Calculations on the etch step (*O)3Si(CH3) + HF(g) → (*O)3SiF + CH4(g) (HF replacing CH3) on α-cristobalite SiO2(101) with 4.9 Si-CH3 per nm² (periodic surface cell, 1.63 nm² in area) with ωB97M-V//r2SCAN+rVV10 with a CCSD(T) cluster correction (remark: r2SCAN+rVV10 missed its lab check on barriers) yield an activation barrier relative to the adsorbed state of 2.20 eV, a TS energy relative to separated reactants of 1.81 eV and an ETS − E_products(ads) of 3.52 eV.
Calculations on the etch step (*N)SiF3 + HF(g) → *NH + SiF4(g) (HF breaking the last Si-N back bond; once the site has reacted with 2 HF) on amorphous Si3N4 with surface concentrations [F] = 4.3 nm⁻² and [NH] = 4.3 nm⁻² (reacting Si initially has nearest neighbors F at 1.57, 1.58 and 1.58 Å and N at 1.67 Å and loses its bond to the one at 1.67 Å, 1.16 nm² cell) with r2SCAN+rVV10 (remark: this method missed its lab check on barriers; its edge-sharing tetrahedra may be unusually reactive; one patch of a glass that a learned potential made; one site of one small amorphous model; the surface is metastable, as it has a lower form) yield an activation barrier relative to the adsorbed reactants of 0.92 eV, a barrier height relative to the separated reactants of 0.57 eV and a transition-state energy relative to the adsorbed products of 1.37 eV.